Calculated properties

Crystal & Symmetry & Case & Method & Result \\
\hline
ReSSe & R3m & - & LDA & volume 17.6 Å3/atom \\
CdSc$_{2}$Te$_{4}$ & I$\bar{4}$, No. 82 & -3% axial strain in the [001] direction & r2SCAN & direction-averaged hole mass m$_{h}$ (harmonic mean) 1.996 m₀; E(ε) − E(0) 1.343 meV atom⁻¹; tension-positive uniaxial stress -0.343 GPa \\